First-principles data

| Compound | Space group | Method | Remark | Energy relative to the Pmmn structure [meV/atom] |
|---|---|---|---|---|
| MoCu3 | Pm-3n | mBEEF | doubtful: it includes the strain energy of another functional's geometry | 150.8 |
| TlLiO | P63mc | LDA | doubtful: it includes the strain energy of another functional's geometry | 82.52 |